First-principles data

Formula	System	Method	Remark	Result
bare β-Si3N4(0001)	etch step F2(g) → 2 F (each on 1 Si) (F2 breaking its F-F bond), 1.50 nm² cell	r2SCAN+rVV10	the surface is metastable, as it has a lower form	theoretical gap of the thin slab with its surface states (before the step) 2.87 eV; theoretical gap of the thin slab with its surface states (with the products adsorbed) 0.46 eV
SiO2(101) (α-cristobalite, 4.9 single silanols/nm²)	reaction Ga-O-H* + SiH(NMe2)3 → Ga-O-SiH(NMe2)2* + HNMe2 (next cycle's ligand exchange; following O-H* + GaMe3 → O-GaMe2* + CH4 and then O-GaMe2* + H2O → O-GaMe(OH)* + CH4 and then O-GaMe(OH)* + H2O → O-Ga(OH)2* + CH4; the grafted Ga is bonded to one O and one OH of the surface), 1.63 nm² cell	HSE06-D3(BJ)//r2SCAN+rVV10	the starting surface has a lower form	theoretical gap of the thin slab with its surface states (before the step) 7.13 eV; highest occupied level of the slab (before the step, relative to vacuum) -8.66 eV; lowest unoccupied level of the slab (before the step, relative to vacuum) -1.53 eV; theoretical gap of the thin slab with its surface states (at the transition state) 5.81 eV; theoretical gap of the thin slab with its surface states (after the step, with any gaseous product gone) 5.37 eV; highest occupied level of the slab (after the step, with any gaseous product gone, relative to vacuum) -6.24 eV